Simulation summary

compound	system	theory	remark	result
clean (0001) surface of ruthenium	band of the antisymmetric deformation of CH3 bonded to Si (mixed with the antisymmetric deformation of CH3 bonded to Ru and Si; 2 modes per cell) at the reacting site before the step SiMe3* → SiMe2* + Me* (earlier: SiMe3(NMe2) dissociates at its bond to NMe2), in-plane cell area of 1.0 nm²	r2SCAN+rVV10	such values missed their lab check in r2SCAN+rVV10	lower end of the band's harmonic frequency range 1432 1/cm; ω_harm (highest mode of the band) 1442 1/cm
(1̄11)-oriented monoclinic HfO₂ with a bare surface	band of the rock of CH3 bonded to Si (the highest in wavenumber of 3 such; 2 modes per cell) at the reacting site after the step SiMe2(NMe2)2 → SiMe2(NMe2)* + NMe2*, in-plane cell area of 1.3 nm²	r2SCAN+rVV10	such values missed their lab check in r2SCAN+rVV10; the product may have lower forms	lower end of the band's harmonic frequency range 822 1/cm; ω_harm (highest mode of the band) 838 1/cm
amorphous SiO2 with 4.1 OH per nm²	band of the bend of OH bonded to Si (mixed with the Si-O stretch of OH bonded to Si; 3 modes per cell) at the reacting site after the step O-H* + O-HfBr3* → (O)2HfBr2* + HBr (earlier: HfBr4 binds at O-H and loses Br as HBr), 1.5 nm² cell	r2SCAN+rVV10	such values missed their lab check in r2SCAN+rVV10; one small patch, and a learned potential made the glass; the product may have lower forms; less sure, as it couples to atoms that were held	lower end of the band's harmonic frequency range 857 1/cm; ω_harm (highest mode of the band) 899 1/cm; harmonic frequency ω seen with the IR field perpendicular to the surface plane 867 1/cm; band position (harmonic, electric vector parallel to the surface) 884 1/cm
hydroxylated α-Al2O3(0001), with 15.3 bridging OH per nm²	band of the O-H stretch of hydrogen-bonded OH bonded to two Al (3 modes per cell) at the reacting site after the step O-H* + SiCl4 → O-SiCl3* + HCl, 1.4 nm² cell	r2SCAN+rVV10	such values missed their lab check in r2SCAN+rVV10; the product may have lower forms	lower end of the band's harmonic frequency range 3771 1/cm; ω_harm (highest mode of the band) 3826 1/cm; harmonic frequency ω seen with the IR field perpendicular to the surface plane 3796 1/cm; band position (harmonic, electric vector parallel to the surface) 3789 1/cm
GaN(101̄0) with all Ga on-top sites singly occupied by NH₂ and all N on-top sites by H	band of the antisymmetric C-H stretch of CH3 bonded to Si (6 modes per cell) at the reacting site after the step N-H* + SiMe3(NMe2) → N-SiMe3* + HNMe2, in-plane cell area of 1.0 nm²	r2SCAN+rVV10	the product may have lower forms	lower end of the band's harmonic frequency range 3070 1/cm; ω_harm (highest mode of the band) 3112 1/cm
(2×1)-reconstructed Si(100) surface with each dimer atom capped by a single H	band of the rock of CH3 bonded to O (mixed with the O-C stretch of CH3 bonded to O; 7 modes per cell) at the reacting site after the step Si-H* + Hf(OMe)4 → Si-Hf(OMe)3* + MeOH, in-plane cell area of 1.2 nm²	r2SCAN+rVV10	the product may have lower forms	lower end of the band's harmonic frequency range 1172 1/cm; ω_harm (highest mode of the band) 1181 1/cm
hydroxylated hexagonal La2O3(0001), with 10.0 OH per nm²	band of the bend of OH bonded to three La (the 3rd highest in wavenumber of 4 such; 2 modes per cell) at the reacting site before the step O-H* + HfCl4 → O-HfCl3* + HCl, 1.2 nm² cell	r2SCAN+rVV10	such values missed their lab check in r2SCAN+rVV10; one of several forms of this termination	lower end of the band's harmonic frequency range 550 1/cm; ω_harm (highest mode of the band) 582 1/cm
amorphous InGaZnO₄ with a surface OH density of 6.9 nm⁻²	band of the umbrella of CH3 bonded to Si (2 modes per cell) at the reacting site after the step O-H* + O-SiMe2(NMe2)* → (O)2SiMe2* + HNMe2 (earlier: SiMe2(NMe2)2 binds at O-H and loses NMe2 as HNMe2), in-plane cell area of 1.2 nm²	r2SCAN+rVV10	such values missed their lab check in r2SCAN+rVV10; one small patch, and a learned potential made the glass; the product may have lower forms	lower end of the band's harmonic frequency range 1243 1/cm; ω_harm (highest mode of the band) 1264 1/cm; harmonic frequency ω seen with the IR field perpendicular to the surface plane 1260 1/cm; band position (harmonic, electric vector parallel to the surface) 1244 1/cm